Calculations on a free-standing (112) film of 8 cation layers cut from tetragonal (P42/nmc) Hf0.5Zr0.5O2 (indexed on a 3.6 × 3.6 × 5.2 Å cell, Hf and Zr in alternate planes, with 2 H2O taken up on each face per 37 Å² cell) with r2SCAN+rVV10 (remark: not checked against measurements; it may have no barrier to the lower form; only metastable) yield an ECN of cation layer 1 from each surface, averaged over the two sides of 6.4, an ECN of cation layer 2 from each surface, averaged over the two sides of 6.2, an ECN of cation layer 3 from each surface, averaged over the two sides of 7.4 and an ECN of cation layer 4 from each surface, averaged over the two sides of 6.7. Calculations on a slab model of the orthorhombic Pca21 HfO<sub>2</sub> (011) surface (free-standing, 8 cation layers) (polar c axis, +1.5% in-plane biaxial strain, 1 OH⁻ on the P+ face and 1 H⁺ on the P− face per 38 Å²) with r2SCAN+rVV10 (remark: not checked against measurements) yield an ECN of cation layer 1 from the P+ surface of 5.5, an ECN of cation layer 2 from the P+ surface of 6.5, an ECN of cation layer 3 from the P+ surface of 6.8, an ECN of cation layer 4 from the P+ surface of 6.7, an ECN of cation layer 5 from the P+ surface of 6.7 and an ECN of cation layer 6 from the P+ surface of 6.6. Calculations on an isolated AlN(110) slab of 7 cation planes built from the B1 (Fm-3m) phase (without adsorbed species) with r2SCAN+rVV10 (remark: not checked against measurements) yield an ECN of cation layer 1 from each surface, averaged over the two sides of 3.9, an ECN of cation layer 2 from each surface, averaged over the two sides of 5.8, an ECN of cation layer 3 from each surface, averaged over the two sides of 6.0 and an ECN of cation layer 4 from each surface, averaged over the two sides of 6.0. Calculations on an isolated Al<sub>2</sub>O<sub>3</sub>(001) slab of 6 cation layers built from the θ phase (C2/m) (planes indexed in a 11.8 × 2.9 × 5.6 Å lattice, (2×1) surface mesh, loading of 2 NH<sub>3</sub>/34 Å² on each face) with r2SCAN+rVV10 (remark: not checked against measurements) yield an ECN of cation layer 1 from each surface, averaged over the two sides of 4.9, an ECN of cation layer 2 from each surface, averaged over the two sides of 4.9 and an ECN of cation layer 3 from each surface, averaged over the two sides of 4.9.